Computed values

Na2UCl6 in P42/mnm was studied in r2SCAN+U, where its other spins edge below the valence band top equals 1.18 eV and its other spins edge above the conduction band bottom equals 0.93 eV.
Within r2SCAN shifted to the HSE06 gap, MnSc2S4 in C2/m is found to have a calculated onset above band gap of 0.18 eV, an onset of direct absorption at 10 per μm of 2.88 eV, a direct absorption at 589 nm of 0.00 per μm and an efficiency of an ideal solar cell 0.5 μm thick by direct absorption of 15.6 %.